Simulation summary

Q: What does TASK give for a sheet of TaO2I (Cmcm) (2 layers)?
A: The ionization energy is 5.8 eV.

Q: What does HSE06 give for a (11-20)-oriented surface of InAl3As3Sb (R3m) (film 10.4 angstroms in thickness)?
A: The ionization energy is 5.4 eV.

Task: estimate the HSE12s+SOC result for a sheet of Hf2ZrS4Te2 (C2/m) (1 layer).
Answer: ionization energy 5.3 eV

Task: estimate the r2SCAN+D3(BJ)-ATM result for a 2D sheet of ScI3.
Answer: ionization energy 6.5 eV

Task: estimate the PBEsol result for the (110) surface of Rb2AgRhCl6 (Fm-3m) (10.5 Å film).
Answer: ionization energy 5.8 eV

Task: estimate the r2SCAN+SOC result for a (010)-oriented surface of Sc3Ga2N5 (Immm) (film 8.9 angstroms in thickness).
Answer: ionization energy 4.2 eV

Q: What does HSE06 give for Se substituting for S (site 2 of 3) in a sheet of W2S3Te (8.33% Se) (remark: doubtful)?
A: The ionization energy is 6.2 eV.

Q: What does r2SCAN+D4 give for a (010)-oriented surface of HgZn2S3 (Cmc21) (film 10.2 angstroms in thickness)?
A: The ionization energy is 5.8 eV.

Q: What does r2SCAN give for a (110)-oriented surface of VO2 (Cmcm) (film 14.0 angstroms in thickness)?
A: The ionization energy is 4.4 eV.

Task: estimate the HSEsol result for a neutral S vacancy (site 1 of 3) in a sheet of Pt2S3Se (36-atom cell) (remark: doubtful).
Answer: ionization energy 6.0 eV

Task: estimate the PBEsol+D3(BJ) result for the (11-20) surface of Zn3S2Se (P3m1) (7.7 Å film).
Answer: ionization energy 5.9 eV

Task: estimate the PBEsol+D3(BJ) result for a (010)-oriented surface of CdHgZn3Te5 (Cm) (film 8.8 angstroms in thickness).
Answer: ionization energy 5.2 eV

Task: estimate the r2SCAN result for a (010)-oriented surface of ScAgSe2 (P212121) (film 9.8 angstroms in thickness).
Answer: ionization energy 6.0 eV

Q: What does HISS give for the (010) surface of PbO (P212121) (8.2 Å film)?
A: The ionization energy is 5.3 eV.

Q: What does HSE06 give for a (10-11)-oriented surface of Hf3N4 (R-3m) (film 14.6 angstroms in thickness)?
A: The ionization energy is 5.8 eV.

Task: estimate the r2SCAN+D3(BJ)-ATM result for a (010)-oriented surface of VAlO3 (P21/m) (film 12.2 angstroms in thickness) (remark: not the ground state).
Answer: ionization energy 4.2 eV